When the AuSn (110) surface (space group P4/mmm) (19.5 Å thick layer) is calculated with WC (remark: doubtful: it includes the strain energy of another functional's geometry), the γ_surf is 0.54 J/m². When the (110) surface of Cs2RbGaF6 (space group Fm-3m) (12.9 Å film) is calculated with HISS, the IP is 9.25 eV. When PdPtIn2 (space group P4/mmm) is calculated with SevenNet-l3i5 (machine-learned potential), the atomic volume is 18.2 Å^3/atom. We ran HSE06 hybrid DFT on a (100)-oriented film of CaIrP (roughly 8 angstroms thick, using the ordered phase's crystallographic axes, outermost calcium atoms replaced by lanthanum) and found that its near-Fermi-level density of states (DOS, window half-width ≈ 0.2 eV) is 0.431 states/eV per atom. We ran PBE0 on a neutral tin interstitial in Rb4Zn2PbSn (space group Amm2) (32-atom supercell) and found that its computed largest spacing between adjacent energy levels near the Fermi level is 1.244 eV and its computed energy gap between occupied and unoccupied states is 1.244 eV. When Ti5Ta3C4 (space group Cm) is calculated with GGA-PBEsol, the near-Fermi-level density of states (DOS, window half-width ≈ 0.4 eV) is 0.630 states/eV per atom. We ran r2SCAN meta-GGA on the YCu4 (001) surface (space group I4/mmm) (4.4 Å thick layer) and found that its mean nearest-neighbour (NN) spacing is 2.485 angstrom, its distance between the top and bottom atomic planes of the slab is 2.594 angstrom and its shortest nearest-neighbor distance is 2.407 angstrom. We ran HSE06 hybrid DFT on substitutional silicon on the indium site (site 1 of 2) in CuZn3InS5 (space group P1) (substituted fraction x = 1/4) and found that its unit-cell parameter a is 6.311 angstrom, its b lattice parameter is 6.734 angstrom, its c is 10.15 angstrom, its average of the 4 shortest interatomic distances from the doping site is 2.324 angstrom and its relative change in volume per atom is -1.021 %. We ran HSE06 hybrid DFT on the (10-11) surface of Ni2AuSn4 (space group R-3m) (7.2 Å film) and found that its near-Fermi-level density of states (DOS, window half-width ≈ 0.2 eV) is 0.337 states/eV per atom. When substitutional tantalum on the hafnium site in MgV2HfO6 (space group R3) (substituted fraction x = 1/4) is calculated with r2SCAN meta-GGA (remark: doubtful), the ΔE_sub is 1.87 eV. We ran r2SCAN meta-GGA on Sc5Au4In (space group P4/mmm) and found that its unit-cell parameter a is 3.386 angstrom, its c is 17.45 angstrom, its D_calc is 9.359 g cm⁻³, its mean nearest-neighbour (NN) spacing is 2.937 angstrom and its shortest nearest-neighbor distance is 2.906 angstrom. We ran r2SCAN meta-GGA on a neutral missing hafnium atom in HfCrFeAl (space group F-43m) (32-atom supercell) (remark: doubtful) and found that its average outward relaxation of the first-neighbor shell around the defect is -0.411 angstrom and its maximum atomic displacement in the host lattice is 1.141 angstrom.